We ran GGA-PBE on the ZnCu₂Ni(111) surface (P4/mmm) (spin-unpolarized) and found that its surface energy σ is 1.40 J/m².
We ran r2SCAN+rVV10 on the (001) surface of Ba2Ru2HgAs2 (P4/mmm) and found that its surface energy σ is 0.66 J/m².
When the BeY₂BaO₅(112) surface (I4/mcm) is calculated with r²SCAN, the surface energy σ is 1.10 J/m².
We ran GGA-PBE on the Cu₂TlS₂(103) surface (I4/mmm) and found that its surface energy σ is 0.22 J/m².
When the (101) surface of Zr11Te8 (C2/m) is calculated with r2SCAN+rVV10, the surface energy σ is 0.41 J/m².
When the Pt₂Sr₂H(10-11) surface (P-6m2) is calculated with r²SCAN, the surface energy σ is 0.78 J/m².
We ran r2SCAN+rVV10 on the (001) surface of Hf2N2Te (I4/mmm) and found that its surface energy σ is 0.75 J/m².
When the Sn₂NiSr(021) surface (Cmcm) (spin-unpolarized) is calculated with GGA-PBE, the surface energy σ is 0.81 J/m².